DFT results

formula; symmetry; system; functional; remark; result; experiment
D022 Ni₃V; -; ε = +1.6% along [001], all other strain components zero; CHGNet 0.3.0 (machine-learned potential); -; lowest optical phonon at the zone centre (negative if imaginary) 123.3 cm⁻¹; -
NiV₄; C2/m, No. 12; +1.5% isotropic strain within the (001) plane; PBEsol; -; lowest optical phonon at the zone centre (negative if imaginary) 125.1 cm⁻¹; -
hcp Ru; P63/mmc; -; LDA (VWN); -; calculated band gap 0.0 eV; band gap 0 eV (hexagonal, a metal, no gap)
GaNiFeMn; F4̄3m, No. 216; pressure: 10 GPa; SCAN; -; volume 11 Å³ per atom; -
AlMoC; P4/nmm, No. 129; lattice parameters set to NbAlC values; r²SCAN; -; "mean distance to the nearest neighbour 2.032 Å; mean distance from the Mo site to its 5 nearest neighbours 2.212 Å"; -
Ga₄B₂As₃Sb₃; P3m1, No. 156; +0.5% isotropic strain within the (0001) plane; B1WC; -; "energy relative to the unstrained cell 0.434 meV/atom; mean in-plane stress, positive in tension 0.750 GPa"; -
Sn₃ZnRu₄La₂; P4̄m2, No. 115; -; r²SCAN; -; "density 8.602 g/cm³; mean distance to the nearest neighbour 2.737 Å; lattice constant a 4.574 Å; lattice constant c 10.18 Å; mean distance from the Sn site to its first shell of neighbours 2.612 Å"; -
MgCaCs₂As₂; P4̄m2, No. 115; -; vdW-DF3-opt1; without LO-TO splitting; top optical phonon 245 cm⁻¹; -
Pt₂TaZn; Pmm2, No. 25; -; optB88-vdW; doubtful: it includes the strain energy of another functional's geometry; energy of formation -0.5 eV per atom; -
SrSe₃; Pc, No. 7; -; r²SCAN; -; bulk modulus 31 GPa; -
In₄CuAu; P4/mmm, No. 123; -; r²SCAN; without LO-TO splitting; top optical phonon 163 cm⁻¹; -
MgCdZn2S4; I-4; -; HSE06+BSE; -; refractive index at 589 nm with excitons 2.483; -
ordered Cd₀.₂Zn₀.₈Te; R3m, No. 160; -; PBEsol; -; mean electron mass 0.08 electron masses; -
Lu₂SrS₂H₄; I4/mmm, No. 139; +1% [100] uniaxial strain; r²SCAN; without LO-TO splitting; top optical phonon 1131 cm⁻¹; -
ordered Zn₀.₅Hg₀.₅S₀.₂₅Se₀.₂₅Te₀.₅; Fmm2, No. 42; -; AM05; -; energy of mixing from Hg4SSeTe2 and Zn4SSeTe2 in the I-42m structure 14.53 meV/atom; -
ordered SnS₀.₂₅Te₀.₇₅; R3̄m, No. 166; +2% [112̄0] uniaxial strain; PET-OMAD-S (machine-learned potential); -; lowest optical phonon at the zone centre (negative if imaginary) -27.43 cm⁻¹; -